Calculated properties

Ba2SrCaTi4O12 [I4/mmm] / MACE-MPA-0 (machine-learned potential) / cell volume per atom 12.6 Å3/atom